First-principles data

Formula, Case, Theory, Remark, Result
In-Ga-O in the amorphous phase (In:Ga at. ratio 1:5), "Ga atom (bonded to 5 O; 3.91 Å from the defect) at an O vacancy holding one H (charge +1; as H on metal; the missing O was bonded to 3 Ga; nearest metals Ga at 1.8 Å, Ga at 1.8 Å, Ga at 2.2 Å, Ga at 3.5 Å and Ga at 3.9 Å)", HSE06 on r2SCAN geometries, such values missed their lab check; a learned potential made the glass, ⁷¹Ga QCC (C_Q) -10.0 MHz
a-Al2O3 with a surface OH coverage of 7.2 per nm², "reaction SiCl4 → SiCl3* + Cl*, 1.11 nm² cell", r2SCAN+rVV10, one patch of a glass that a learned potential made; other bonds change too; the slab has a lower form, Bader net atomic charge of the reacting Al at the saddle point 2.60 e; Bader net atomic charge of the reacting O at the saddle point -1.52 e; Bader net atomic charge of the reacting Si at the saddle point 3.08 e; Bader net atomic charge of the reacting Cl at the saddle point -0.75 e
"free-standing HfO2 slab (parent phase: tetragonal P42/nmc, orientation: (001), cation layers: 6)", "indexed on a 3.6 × 3.6 × 5.2 Å cell, with 1 HF taken up on each face per 25 Å² cell", r2SCAN+rVV10, "not checked against measurements; the film left that phase as it relaxed, and what it became depends on the search; sensitive to the arrangement of H", mean cation–F bond length for 2-coordinate F on the higher-vacuum-level side 2.11 angstrom; ⟨q_Bader⟩ of F bound to 2 cations at the higher-E_vac surface -0.75 e; mean cation–O bond length for 2-coordinate O on the higher-vacuum-level side 1.98 angstrom; ⟨q_Bader⟩ of O bound to 2 cations at the higher-E_vac surface -1.22 e; mean cation–O bond length for 3-coordinate O on the higher-vacuum-level side 2.08 angstrom; ⟨q_Bader⟩ of O bound to 3 cations at the higher-E_vac surface -1.31 e
isolated B⁰–Sn⁰ atom pair, "lowest electronic state found, relative to the separate atoms", scalar-relativistic MP2, not checked against measurements, pair potential V(r) at r = 1.5 Å 3.731 eV; pair potential V(r) at r = 1.6 Å 1.397 eV; pair potential V(r) at r = 1.8 Å -1.194 eV; pair potential V(r) at r = 2 Å -2.343 eV
EI fragmentation Ge(GeH3)Cl3 + e⁻ → [GeH3]⁺ + GeCl3 + 2e⁻ (gas phase), -, B2GP-PLYP-D3(BJ)//ωB97X-D3(BJ), not checked against measurements, thermochemical reaction threshold ΔE(0 K) 10.86 eV
isolated Ne⁰–Nb⁰ atom pair, lowest electronic state found, scalar-relativistic r2SCAN, -, energy of the next electron configuration found above the lowest at 0.2 Å separation 0.67 eV; energy of the next electron configuration found above the lowest at 0.25 Å separation 0.74 eV; energy of the next electron configuration found above the lowest at 0.3 Å separation 0.39 eV; energy of the next electron configuration found above the lowest at 0.35 Å separation 0.19 eV; energy of the next electron configuration found above the lowest at 0.4 Å separation 0.15 eV; energy of the next electron configuration found above the lowest at 0.45 Å separation 0.18 eV
gas-phase reaction Ta(NtBu)(NEt2)3 + H2O → Ta(NtBu)(NEt2)2(OH) + HNEt2, -, PBE0-D3(BJ), -, absolute value of the TS imaginary frequency 807 cm^-1; transition-state O-H bond length (bond being broken) 1.142 angstrom; transition-state Ta-N bond length (bond being broken) 2.174 angstrom; forming N-H bond length in the transition state 1.366 angstrom; forming Ta-O bond length in the transition state 2.297 angstrom
"CO on Si(100)(2×1) with a single OH and a single H on each dimer, the OH groups aligned on one side of the row", "coverage 0.85 per nm², reacted: its C on 2 Si, inserted into a surface bond, and in the surface 1 Si-Si bond opened", ωB97M-V//r2SCAN+rVV10, not checked against measurements; other products may be lower, reactive adsorption energy relative to the gas-phase molecule (negative = exothermic) -0.10 eV